Computed values

2H-molybdenum disulfide, carbon-nitrogen pair (C_S–N_S), 2H polytype, at the measured lattice, charge -1, atom: Mo with 1 C at 2.02 Å, 1 N at 2.04 Å and 4 S at 2.38 to 2.39 Å, 2.0 Å from the defect by r2SCAN ΔSCF (remark: such values missed their lab check, which had only other elements) => Mo 3d core-level binding energy shift from the defect-free crystal -0.56 eV, Mo 3d initial-state CLS vs. defect-free bulk -0.58 eV, final-state contribution to the Mo 3d core-level shift relative to the perfect crystal 0.02 eV